Ba2ZnO3 in Cmcm
functional: a symmetry test for piezoelectricity
largest harvesting figure e31,f²/ε: 0.0 GPa
hydrostatic piezoelectric coefficient: 0.0 pC/N
largest piezoelectric shear coefficient: 0.0 pC/N
largest coupling of a shear thickness vibration: 0.0 %

Rb2GaAlF6 in Fm-3m
functional: a symmetry test for piezoelectricity
largest harvesting figure e31,f²/ε: 0.0 GPa
hydrostatic piezoelectric coefficient: 0.0 pC/N
largest piezoelectric shear coefficient: 0.0 pC/N
largest coupling of a shear thickness vibration: 0.0 %

Li3H2F in Cmcm, orthorhombic
functional: a symmetry test for piezoelectricity
largest harvesting figure e31,f²/ε: 0.0 GPa
hydrostatic piezoelectric coefficient: 0.0 pC/N
largest piezoelectric shear coefficient: 0.0 pC/N
largest coupling of a shear thickness vibration: 0.0 %

Ta3Li4Na5S12 in P2/c, monoclinic
functional: a symmetry test for piezoelectricity
largest harvesting figure e31,f²/ε: 0.0 GPa
hydrostatic piezoelectric coefficient: 0.0 pC/N
largest piezoelectric shear coefficient: 0.0 pC/N
largest coupling of a shear thickness vibration: 0.0 %

MgSrF4 in Cmc21, orthorhombic
functional: DFT-PBEsol
largest harvesting figure e31,f²/ε: 23.2 GPa

AlLi2Cl5 in P-1, triclinic
functional: a symmetry test for piezoelectricity
largest harvesting figure e31,f²/ε: 0.0 GPa
hydrostatic piezoelectric coefficient: 0.0 pC/N
largest piezoelectric shear coefficient: 0.0 pC/N
largest coupling of a shear thickness vibration: 0.0 %

AlNaS2 in C2/c, monoclinic
functional: a symmetry test for piezoelectricity
largest harvesting figure e31,f²/ε: 0.0 GPa
hydrostatic piezoelectric coefficient: 0.0 pC/N
largest piezoelectric shear coefficient: 0.0 pC/N
largest coupling of a shear thickness vibration: 0.0 %

TaLiO2 in P63/mmc, hexagonal
functional: a symmetry test for piezoelectricity
largest harvesting figure e31,f²/ε: 0.0 GPa
hydrostatic piezoelectric coefficient: 0.0 pC/N
largest piezoelectric shear coefficient: 0.0 pC/N
largest coupling of a shear thickness vibration: 0.0 %

KH2F3 in Immm, orthorhombic
functional: a symmetry test for piezoelectricity
largest harvesting figure e31,f²/ε: 0.0 GPa
hydrostatic piezoelectric coefficient: 0.0 pC/N
largest piezoelectric shear coefficient: 0.0 pC/N
largest coupling of a shear thickness vibration: 0.0 %

NaI in P63/mmc, hexagonal
functional: a symmetry test for piezoelectricity
largest harvesting figure e31,f²/ε: 0.0 GPa
hydrostatic piezoelectric coefficient: 0.0 pC/N
largest piezoelectric shear coefficient: 0.0 pC/N
largest coupling of a shear thickness vibration: 0.0 %

BiMg2VO6 in Cmcm
functional: a symmetry test for piezoelectricity
largest harvesting figure e31,f²/ε: 0.0 GPa
hydrostatic piezoelectric coefficient: 0.0 pC/N
largest piezoelectric shear coefficient: 0.0 pC/N
largest coupling of a shear thickness vibration: 0.0 %

LiSrBr3 in P63/mmc
functional: a symmetry test for piezoelectricity
largest harvesting figure e31,f²/ε: 0.0 GPa
hydrostatic piezoelectric coefficient: 0.0 pC/N
largest piezoelectric shear coefficient: 0.0 pC/N
largest coupling of a shear thickness vibration: 0.0 %

La2O2Se in P-3m1, trigonal
functional: a symmetry test for piezoelectricity
largest harvesting figure e31,f²/ε: 0.0 GPa
hydrostatic piezoelectric coefficient: 0.0 pC/N
largest piezoelectric shear coefficient: 0.0 pC/N
largest coupling of a shear thickness vibration: 0.0 %

ScNa2IO6 in R-3, rhombohedral
functional: a symmetry test for piezoelectricity
largest harvesting figure e31,f²/ε: 0.0 GPa
hydrostatic piezoelectric coefficient: 0.0 pC/N
largest piezoelectric shear coefficient: 0.0 pC/N
largest coupling of a shear thickness vibration: 0.0 %